We ran HSE06-D3(BJ)//r²SCAN+rVV10 on the reaction O-SiMe3* + H → O-SiMe2* + CH4 (ligand's removal by a hydrogen atom; following O-H* + SiMe3(NMe2) → O-SiMe3* + HNMe2; the grafted Si is bonded to one O of the surface) on α-cristobalite SiO2(101) with 4.9 single silanols per nm² (1.63 nm² cell) (remark: not checked against measurements; a lower path may exist) and found that its energy barrier measured from the adsorbed state is 1.00 eV, its apparent activation energy (TS relative to the separated reactants) is 0.99 eV and its reverse barrier from the adsorbed products is 1.75 eV.

We ran r²SCAN+rVV10 on the reaction C6H5S* + H2 → PhSH + H* at a full inhibitor layer of benzenethiol (bound by PhSH + NH2* → C6H5S* + NH3; 3.4 per nm²) on amorphous Si3N4 with 4.3 NH2 and 4.3 NH per nm² (1.16 nm² cell) (remark: this method missed its lab check on layers' densities and losses; its edge-sharing tetrahedra may be unusually reactive; one patch of a glass that a learned potential made; the slab has a lower form) and found that its reaction barrier from the adsorbed state is 2.21 eV, its apparent barrier (transition state vs. separated reactants) is 2.15 eV, its energy of the adsorbed products relative to the separated reactants is 0.30 eV, its energy of the separated products relative to the separated reactants is 1.06 eV and its desorption energy E_des of the gas-phase product is 0.75 eV.

We ran ωB97M-V//r²SCAN+rVV10 on the reaction Si3H8(g) + H* → SiH3* + Si2H6(g) (exchange with a surface group; the molecule's Si atom gives one of its own H atoms to the leaving group, and takes the surface's) at a surface Si atom on strained Si0.5Ge0.5(001)-(2×1):H, lattice-matched in plane to Si (strain −2.0%) (surface supercell of 2.36 nm²) (remark: not checked against measurements; a higher saddle may lie on the way; one random arrangement of the alloy) and found that its energy barrier measured from the adsorbed state is 2.03 eV, its apparent activation energy (TS relative to the separated reactants) is 1.42 eV, its reverse barrier from the adsorbed products is 1.97 eV and its overall barrier height, largest energy difference between any state and a later, higher one, counting desorption is 2.03 eV.

When the etch step (*Si)(*SiH)SiF2 → the surface without it + SiF2(g) (SiF2 leaving; once the site has reacted with 1 HF) on H-terminated Si(110) (one H per surface Si atom) (in-plane cell area of 1.25 nm²) is calculated with RPBE//r²SCAN+rVV10 (remark: r2SCAN+rVV10 missed its lab check on barriers), the activation barrier is 1.90 eV and the reverse barrier from the adsorbed products is 0.91 eV.